Calculated properties

Dy6Ni16Si7 (Fm-3m, no. 225) by DFT-r2SCAN → volume per atom 14.3 Å^3/atom
caesium aluminate (Fd-3m, no. 227) by DFT-r2SCAN → enthalpy of formation -2.79 eV atom⁻¹
ThClF3 (Pnma, no. 62) by DFT-HSE06 → computed E_gap 6.17 eV
Mg2Cd2Se3Te grown cation layer first on In2PAs strained by −0.3%, with As–Be pairs incorporated by VASP (PBE) (remark: positive if it keeps its carrier in the second material) → valence-band discontinuity ΔE_V 0.914 eV, CBO 0.157 eV
beta-tantalum oxide nitride by r2SCAN+rVV10 → computed E_gap 2.32 eV; vs experiment: band gap = 2.5 eV (approximate value)
pyrochlore lead metastannate by DFT-r2SCAN → ρ 8.29 g/cc, E_compound − E_competing phases 179 meV per atom, cohesive energy 4.38 eV atom⁻¹, Fermi-level density of states 0.34 per eV per atom; vs experiment: PbSnO3 (phase not stated): density = 8.1 g/cm³
Cs2CdO2 (I4/mmm, no. 139) by DD-r2SCANH with spin-orbit coupling → computed E_gap 4.43 eV
Na2CaCl4 (Imma, no. 74) by r2SCAN+rVV10 → ρ 2.02 g/cc, E_compound − E_competing phases 33 meV per atom, cohesive energy 3.79 eV atom⁻¹